Calculated properties

Q: What does r²SCAN give for TiCoGa5(102) surface (space group P4/mmm) (no spin)?
A: The work function φ is 4.40 eV.

Task: estimate the r²SCAN result for Y5Cd4Al(105) surface (space group P4/mmm).
Answer: work function φ 3.69 eV